DFT results

Compound & Symmetry & Method & Palladium 4d density of states at the Fermi energy per eV per palladium atom & Platinum 5d density of states at the Fermi energy per eV per platinum atom & Copper 3d density of states at the Fermi energy per eV per copper atom & Gold 5d density of states at the Fermi energy per eV per gold atom \\
\hline
Pd2PtCu2Au2 & C2/m & r2SCAN & 0.67 & 1.00 & 0.12 & 0.079 \\